Calculated properties

An Al atom (in C2H6Al; bonded to 2 C, and to 2 O of the surface) of the adsorbed product of the step AlMe3 → AlMe2* + Me* on clean rutile TiO₂(110) (at a coverage of 0.87/nm²) was studied in HSE06 ΔSCF on r2SCAN+rVV10 geometries (remark: not checked against measurements; the product may have lower forms), where its binding-energy shift ΔE_B of the Al 2p3/2 level relative to Al with 3 C neighbors in gaseous Me3Al equals -0.82 eV.

Within r2SCAN ΔSCF on r2SCAN+rVV10 geometries, a surface Al atom (bonded to F and 4 O, and to I of the adsorbate; 1.9 Å below the adsorbate-free surface's top heavy atom) beside intact adsorbed SiH2I2 on amorphous Al₂O₃ surface at a coverage of 7.2 F atoms per nm² (at a coverage of 0.90/nm²) (remark: its lab check passed, but had no case like this; one small patch, and a learned potential made the glass; the surface is metastable, as it has a lower form) is found to have an Al 2p3/2 core-level shift with respect to the substrate line of 0.60 eV, an Al 2p3/2 XPS shift due to initial-state effects, measured from the substrate's own peak of 0.70 eV and a final-state contribution to the Al 2p3/2 core-level shift relative to the substrate peak of -0.10 eV.